Calculated properties

amorphous-phase Hf₂Si₂O₅N₂, reaction Si-O + H2 → Si-H + H-O of one molecule with one Si-O bond, at one 1.63 Å bond picked for a low product, with the attacked Si bonded to 1 O and 3 N, and the leaving O to 1 Si and 2 Hf at angles of 123° and 126° to the bond | transition-state theory on r²SCAN+rVV10 (remark: not checked against measurements; a learned potential made the glass; the search is unsure in glasses with a metal; the highest of 2 saddles; a higher saddle may lie on the way; no tunnelling or back reaction) | log₁₀ k (k in s⁻¹, from the reactant complex, 400 °C): -16.7 | lg r at 400 °C (reaction frequency r per bond in s⁻¹, gas uptake equilibrated at 1 bar): -21.1 | log₁₀ k (k in s⁻¹, from the reactant complex, 900 °C): -4.7 | lg r at 900 °C (reaction frequency r per bond in s⁻¹, gas uptake equilibrated at 1 bar): -9.4
oxygen interstitial (O_i) in a-In-Ga-Zn-O with In:Ga:Zn = 1:1:2, at a site where it rests at charge 0 as a peroxide ion, with O bonded to Ga at 1.93 Å, Zn at 2.04 Å, and O bonded to Ga at 1.89 Å, Zn at 1.97 Å | HISS (remark: a learned potential made the glass; not checked against measurements, and a related check on crystals missed; a single hole may be bound too weakly; one site in one model; includes a lasting rearrangement of the glass) | effective U parameter (correlation energy): -0.93 eV
vapor-phase conversion of TiI₄ and GeH₄ into TiHI₃ and GeH₃I by exchange of ligands | r²SCAN-D4//ωB97X-D3(BJ) (remark: not checked against measurements) | ΔH_rxn at 298 K: 106.8 kJ/mol
unmodified (1̄11) face of monoclinic-phase ZrO₂, reaction Zr(OiPr)2* + iPrOH(g) → Zr(OiPr)3* + H* (on O) at a top Zr atom (originally bonded to 6 O), 1.33 nm² cell | RPBE//r²SCAN+rVV10 (remark: not checked against measurements; a state may be metastable; crowded by its periodic images) | ΔE_uptake of the ligand: 0.53 eV
InAlP₂ (P-4m2) with 3.12% of the P sites occupied by S (6.8×10²⁰ cm⁻³), ordered alloy, periodic array of neutral dopants, at the undoped r2SCAN lattice, no spin-orbit coupling | HSE06 on r²SCAN geometries (remark: this method missed its lab check) | calculated bandgap shift upon doping, measured between the host-like band edges: -0.013 eV
amorphous InGaZnO_x (In/Ga/Zn molar ratio 2/1/3), O atom (bonded to 3 In; 3.17 Å from the defect) at an O vacancy holding one H (charge +1; as H on metal; the missing O was bonded to 2 In and 2 Zn; nearest metals Zn at 2.0 Å, In at 2.1 Å, In at 2.4 Å, Zn at 2.5 Å and Zn at 3.5 Å) | r2SCAN (remark: not checked against measurements; a learned potential made the glass; without the cell's charged background, about 0.2 eV higher per unit of positive charge; with the core hole its sign may differ) | initial-state oxygen 1s core-electron binding energy minus its mean value in the film without defects: -0.11 eV | initial-state oxygen 1s core-electron binding energy minus that of the same atom without the defect: 0.08 eV
hexagonal InN (P63mc) with Se substituting for 6.25% of the N atoms (2.0×10²¹ cm⁻³), periodic array of neutral dopants, at the undoped r2SCAN lattice, no spin-orbit coupling | HSE06 on r²SCAN geometries (remark: this method missed its lab check) | absorption-edge blueshift of the pristine host in the rigid-band approximation (RBA) at equivalent electron doping: 2.386 eV | optical effective mass for the same electron doping modeled by a rigid Fermi-level shift in the undoped host: 0.522 m_e | bare plasma energy for the same number of electrons in the rigid bands of the undoped host: 2.30 eV
OH-covered monoclinic HfO₂(1̄11) (2.3 terminal OH nm⁻², 2.3 bridging OH nm⁻²), band of the O-H stretch of hydrogen-bonded OH bonded to two Hf (2 modes per cell) at the reacting site before the step O-H* + ZrCl4 → O-ZrCl3* + HCl, 1.3 nm² cell | rev-vdW-DF2 (remark: not checked against measurements) | IR band intensity per simulation cell (electric field along the surface normal): 73 km/mol
bare NiAl(110), ordered monolayer of the alkyne C6H10 (R-C≡CH → RCC* + ½ H2, R = butyl), 4.33 molecules per nm², 1 per cell | rev-vdW-DF2 (remark: this kind of calculation missed its lab check; such tilts were far too large) | angle between the chain axis and the surface normal: 41 degrees
bare w-ZnO(101̄0), ordered monolayer of the thiol C11H25NS (R-SH → RS* + H*, R = 11-aminoundecyl, H* on a surface anion), 4.47 molecules per nm², 3 per cell | BEEF-vdW on rev-vdW-DF2 geometries (remark: not checked against measurements) | grafting energy per molecule from the vapour onto the ungrafted surface (favourable when negative): -2.26 eV
charge-compensated Lu-doped tetragonal Hf₀.₅Zr₀.₅O₂ (P42/nmc) with Lu on 6.25% of cation sites and vacancies on 1.56% of O sites, clamped to the polar phase's (111) plane at +2% biaxial strain, in its own lowest orientation, one quasi-random Hf15Zr15Lu2O63 cell | LDA (remark: the same calculation in r2SCAN+rVV10 missed its lab check; the tetragonal cell is distorted, and is tetragonal only on average) | energy above the polar Pca2_1 film: 1.8 meV per formula unit
rutile TiO₂, technetium-on-titanium substitution (Tc_Ti), charge -1, spin 1, about D2h symmetry, nucleus: O with 3 Ti at 1.92 to 2.02 Å, 3.5 Å from the atom with the most spin, mean of 4 alike | r²SCAN on HSE06 geometries (remark: in a test radical the isotropic part was over 25% off the all-electron value) | ¹⁷O A_iso: 0.59 MHz | ¹⁷O anisotropic hfi parameter (A∥ − a)/2: -0.12 MHz
3C-SiC (F-43m) with Ti on 3.12% of the C sites (1.5×10²¹ cm⁻³), periodic array of neutral dopants, at the undoped r2SCAN lattice, site symmetry 3m, no spin-orbit coupling | LAK on r²SCAN geometries (remark: not checked against measurements) | ΔE_VBM (doped minus undoped, host cores aligned): -0.232 eV | retained spectral weight at the valence band maximum (VBM): 76 % | Ti contribution to the valence band maximum: 4.1 %
tin in the core of the Σ = 19 (116)[11̄0] symmetric tilt CSL boundary in bcc molybdenum, 1.63 solute atoms per nm² | RPBE (remark: the same calculation in r2SCAN missed its lab check) | energy change on moving the solute from its most stable bulk Mo site to the most stable segregation site (negative if bound): -1.16 eV
single Ta adatom on free-standing pristine monolayer 1H-MoS₂ under 4% biaxial tensile strain | RPBE on r²SCAN+rVV10 geometries (remark: the same calculation in r2SCAN+rVV10 missed its lab check; the highest hop lies on one face, not in the crossing) | penetration transition-state energy vs. free atom: -1.79 eV
O vacancy plus F close to the interface between monoclinic-phase HfO₂(001) and amorphous SiO₂, 0.5 Å into the monoclinic HfO2 from interface 2 | r2SCAN (remark: one site in one model; includes a wider rearrangement of the stack; not checked against measurements) | binding energy (positive if bound) relative to interstitial F 4.7 Å into the amorphous SiO2 (Fermi level at the VBM of monoclinic HfO2): 3.66 eV | binding energy (positive if bound) relative to interstitial F 4.7 Å into the amorphous SiO2 (Fermi level at mid-gap of monoclinic HfO2): 3.66 eV | binding energy (positive if bound) relative to interstitial F 4.7 Å into the amorphous SiO2 (Fermi level at the CBM of monoclinic HfO2): 2.36 eV
A-La₂O₃, silicon-on-lanthanum substitution (Si_La), net spin 0 μB at charge +1 and 1 μB at charge 0 | r2SCAN (remark: one charge is never the lowest (negative U); depends on the cell's size; such energies were too low in their lab check) | vertical photoionisation energy for electron release from charge state 0: 1.22 eV
the reaction Ta(HN(CH3)2)(N(CH3)2)3N* → Ta(N(CH3)2)3N* + HN(CH3)2* on N-terminated ε-TaN(10-11) | optB88-vdW//rev-vdW-DF2 (remark: the same calculation in rev-vdW-DF2 missed its lab check) | forward activation barrier from the adsorbed reactant: 0.20 eV
Pd_W substitutional defect in amorphous W₂C, mean over sites | r2SCAN (remark: not checked against measurements; a learned potential made the glass) | substitutional formation energy referenced to bulk Pd and bulk W: 0.41 eV
(101)-oriented α-cristobalite SiO₂ with 4.9 × 10¹⁴ surface F atoms/cm², Zr atom (bonded to 4 N, and to F of the surface) of intact adsorbed Zr(NMe2)4, coverage 0.61 per nm² | PBEsol ΔSCF on r²SCAN+rVV10 geometries (remark: not checked against measurements; at best metastable, as a reacted form is lower; less sure for a transition metal in a compound) | ΔBE(Zr 3d5/2) relative to Zr bonded to 4 N in gas-phase Zr(NMe2)4: 1.15 eV
a (001) superlattice of perovskite BaTiO3 and BaSnO3, 3 and 1 cation planes in turn, stress-free, space group Amm2, pseudocubic axes a ≤ b | PBEsol (remark: the same calculation in r2SCAN+rVV10 missed its lab check; the cell is polar, so this may be a frozen ferroelectric's response) | soft-mode frequency along the a axis: 159 cm⁻¹ | frequency of the b-polarised soft phonon: 159 cm⁻¹ | soft-mode wavenumber along c: 147 cm⁻¹ | soft-mode dielectric strength normalised to the sum over all polar phonons (E ∥ a): 0.15 | ratio of the soft-mode dielectric strength to the ionic permittivity along b: 0.15 | fraction of the c-axis ionic permittivity due to the soft mode: 0.25
CH₃CH₂C* dissociation to CH₃CHC* + H* on the Ti₅Si₃(0001) surface exposing both Si and Ti | RPBE//rev-vdW-DF2 (remark: not checked against measurements; the program warned about an electronic state) | ΔE_r (each adsorbed species calculated separately): -0.56 eV
amorphous InGaZnO4 (cooled at 3 K/ps), O atom (bonded to 3 In and 1 Zn; 3.86 Å from the defect) at interstitial H (charge +1; as a hydroxyl; nearest metals Ga at 2.4 Å, Zn at 2.5 Å, In at 2.6 Å, In at 3.1 Å and Zn at 3.1 Å) | LAK on r²SCAN geometries (remark: such values missed their lab check; a learned potential made the glass) | ¹⁷O quadrupole coupling constant (C_Q): 1.52 MHz
Ta-doped InGaZnO₄ (R3m, 11.1% of Ga sites substituted, 1.4×10²¹ cm⁻³), crystal with Ga and Zn in separate layers, periodic array of neutral dopants, at the undoped r2SCAN lattice, site symmetry m, no spin-orbit coupling | HSE06 on r²SCAN geometries (remark: not checked against measurements; another form is close in energy, and other methods may prefer it) | impurity potential seen by electrons 1.51 eV from E_C at a crystal momentum transfer of 0.73 Å⁻¹ (rms matrix element × V_cell): 57 eV Å³
a-In-Zn-O (cation ratio In:Zn = 1:1), In atom (bonded to 6 O; 3.86 Å from the defect) at an O vacancy (charge 0; the missing O was bonded to 3 In and 1 Zn; nearest metals Zn at 1.6 Å, In at 2.0 Å, In at 2.0 Å, In at 2.9 Å and In at 3.1 Å) | HSE06 on r²SCAN geometries (remark: such values missed their lab check, which had only other elements; a learned potential made the glass) | ¹¹⁵In C_Q: 244 MHz
Ir(111) (clean), band of the C-C stretch of CH bonded to two C and Ir (mixed with the bend of CH bonded to two C and Ir; skeletal bend at Ir bonded to two C and 9 Ir; the lower in wavenumber of 2 such; one mode per cell) at the reacting site before the step C5H5* + H* → CpH (earlier: CpH dissociates at a bond to H), 1.0 nm² cell | PBEsol (remark: such values missed their lab check in r2SCAN+rVV10) | wave number (harmonic): 970 cm⁻¹
amorphous InGaZnO_x (In/Ga/Zn molar ratio 5/1/6), O atom (bonded to 4 In; 2.99 Å from the defect) at an O vacancy (charge +2; the missing O was bonded to 2 In and 2 Zn; nearest metals Zn at 2.1 Å, In at 2.2 Å, In at 2.6 Å, Zn at 2.8 Å and Zn at 3.1 Å) | r2SCAN (remark: not checked against measurements; a learned potential made the glass; without the cell's charged background, about 0.2 eV higher per unit of positive charge; with the core hole its sign may differ) | initial-state oxygen 1s core-electron binding energy minus its mean value in the film without defects: -0.01 eV | initial-state oxygen 1s core-electron binding energy minus that of the same atom without the defect: 0.20 eV
CoCp2 adsorbed on bare Ta(110), coverage 0.81 per nm², intact | r²SCAN+rVV10 (remark: this method missed its lab check; partly dissociated, with a bond stretched by over 18%; at best metastable, as a reacted form is lower in r2SCAN+rVV10) | adsorption energy, defined as E(adsorbate/surface) − E(surface) − E(free adsorbate): -5.71 eV
intermediate species in the vapor-phase ligand exchange of MoBr₄ with Al(CH₃)₃ producing Mo(CH₃)Br₃ and Al(CH₃)₂Br, triplet, with both the old and the new bonds | ωB97X-V | Al–Br distance (bond formed in the reaction): 2.36 Å | MBO of the Al–Br bond that forms in the reaction: 0.73
single niobium atom on free-standing graphene with a divacancy whose 4 rim atoms alternate N, O, N, ... | HSE06+rVV10 on r²SCAN+rVV10 geometries (remark: not checked against measurements; a trap on the path costs more to leave; leaving the opening costs more) | energy barrier for passing through the monolayer from the landing site: 0.96 eV
tetragonal ordered In₀.₅Al₀.₅P (P4̄m2), chromium interstitial (Crᵢ) | HSE06 (remark: a lower state may be missing; a further charge may be stable; this method missed its lab check) | q_min (lowest stable charge state): 0.00 e
(Sr, Ta) co-doped monoclinic HfO₂ (P21/c) with 3.12% Sr and 6.25% Ta on the cation sites, stress-free, one quasi-random Hf29Ta2SrO64 cell | HSE06 (remark: not checked against measurements) | shortest pseudocubic lattice parameter: 5.135 Å | middle pseudocubic lattice parameter: 5.183 Å | long-axis lattice parameter of the pseudocubic cell: 5.308 Å